| Crystal | Symmetry | System | Method | Remark | Specific surface energy [J/m2] |
|---|---|---|---|---|---|
| fluorite-type niobium dihydride | - | (111) facet | DFT-r2SCAN | - | 1.19 |
| CsHgHF6 | Cm | (31-1) surface | DFT-r2SCAN | - | 0.15 |
| BaPt5 | No. 191 | (11-20) facet | DFT-r2SCAN | - | 1.50 |
| Ag2HgGeTeS3 | Cm | (001) surface | DFT-r2SCAN | - | 0.28 |
| Bi5CuS8 | No. 5 | (001) facet | r2SCAN+rVV10 | may be polar | 0.50 |
| MgHgSi2As4 | I-4 | (100) surface | DFT-r2SCAN | - | 0.82 |
| Cd3ZnTe4 | No. 215 | (310) facet | r2SCAN+rVV10 | perhaps lowered by a distortion | 0.49 |
| RhO2 | P42/mnm | (210) surface | DFT-r2SCAN | - | 1.78 |